Simulation summary

Task: estimate the GGA-PBE result for Cd3HgZn2S6 (P3m1).
Answer: ΔHf -0.59 eV/atom

Task: estimate the r2SCAN meta-GGA result for Cs2SiF6 (cesium fluorosilicate) (Fm-3m).
Answer: ΔHf -3.43 eV/atom
Measurements on it find a formation enthalpy of -2801 kJ/mol (298 K).

Q: What does DFT-LDA give for Fe5Ni2 (C2/m)?
A: The N(E) within ~0.2 eV of EF is 0.925 states/eV per atom, the DOS spin polarization near EF is -63.46 % and the maximum site-projected spin moment is 2.781 Bohr magnetons.

Q: What does r2SCAN meta-GGA give for CaBi2Pb (P4/mmm)?
A: The theoretical band gap is 0.00 eV.

Q: What does r2SCAN meta-GGA give for W6ZnSiSe6 (P-6) (remark: doubtful: it includes the strain energy of another functional's geometry)?
A: The ΔHf is 0.00 eV/atom.

Q: What does PET-OMat-S (machine-learned potential) give for Pt2Cu3 (R-3m) (+2% biaxial strain in the (11-20) plane)?
A: The mean atomic volume is 14.0 Å³ per atom.

Task: estimate the GGA-PBE result for Co10NiCu (P3m1) (-1.6% biaxial strain in the (0001) plane).
Answer: mean atomic volume 10.8 Å³ per atom

Q: What does PBE+U give for TiSi2O6 (C222) (P2 order with 67% unlike pairs)?
A: The mean atomic volume is 16.2 Å³ per atom.

Q: What does r2SCAN meta-GGA give for PbCd2SeTe2 (Imm2)?
A: The mean atomic volume is 36.8 Å³ per atom.

Task: estimate the DFT-LDA result for Hg3Zn5Te8 (P3m1).
Answer: theoretical band gap 0.00 eV

Task: estimate the GGA-PBEsol result for a sheet of HfZrS2Se2 (+0.75% biaxial strain in its plane).
Answer: ionization energy 5.95 eV

Q: What does r2SCAN meta-GGA give for Ga3Al3As2Sb4 (Cm) (-1.6% biaxial strain in the (100) plane)?
A: The theoretical band gap is 0.60 eV.